According to MEAM (force field), the MnFe₃Co(100) surface in No. 65 (7.9 Å film) has a surface energy of 2.19 J/m2.
At the PET-OMAD-S (machine-learned potential) level, the Pb₃Sn₃S₂Se₄(101̄0) surface in No. 164 (3.6 Å film) shows a surface energy of 0.48 J/m2.
According to r2SCAN, the CaYAuSn(110) surface in No. 216 (10.3 Å film) has a surface energy of 0.73 J/m2.
According to PET-OMat-S (machine-learned potential), the (100) surface of Pd5Zn2Al in I4/mmm (6.0 Å film) has a surface energy of 1.32 J/m2.
At the MACE-MPA-0 (machine-learned potential) level, the W₂Cr(001) surface in No. 63 (10.9 Å film) shows a surface energy of 3.03 J/m2.
At the PBEsol level, the (11-20) surface of La2Au6Al in P-3m1 (12.5 Å film) shows a surface energy of 1.01 J/m2.
At the LDA level, the Pb₃SnSe₄(100) surface in No. 139 (9.1 Å film) (remark: doubtful: it includes the strain energy of another functional's geometry) shows a surface energy of 0.33 J/m2.
According to PBEsol, the (10-10) surface of CoAl6Ge2 in P-62m (5.7 Å film) has a surface energy of 0.93 J/m2.